DFT results

crystal; space group; case; method; remark; highest-frequency Γ mode without LO–TO splitting [cm⁻¹]
Al6NiCo3Ti2; I4mm, No. 107; at p = 3 GPa; PET-OMAD-S (machine-learned potential); without LO-TO splitting; 393
Cu2HgPbS4; I-42m; -; PET-OMAD-S (machine-learned potential); without LO-TO splitting; 286
SnScMg2; P4/mmm, No. 123; -; r²SCAN; without LO-TO splitting; 274
Au2LaBaAs2; P-3m1, No. 164; -; PET-OMat-S (machine-learned potential); without LO-TO splitting; 158